- Nb₂CN (Pm), boron substitutional on carbon (B(C)) (site 1 of 3), on 1 of 6 sublattice sites: DFT (PBEsol) electronic density of states near the Fermi level (within about 0.4 eV) 0.421 states/eV per atom
- ScAu₂, (001) surface slab, ≈13-Å-thick layer: PBEsol+SOC electronic density of states near the Fermi level (within about 0.2 eV) 0.565 states/eV per atom
- KLiAu₂S₂(010) slab (Amm2), 11.7 Å thick film: DFT (PBEsol) (remark: doubtful: it includes the strain energy of another functional's geometry) specific surface energy 0.0 J/m²
- CoNi₂Al₃(110) slab (P4/mmm), 8.0 Å thick film: DFT (PBE) electronic density of states near the Fermi level (within about 0.2 eV) 0.648 states/eV per atom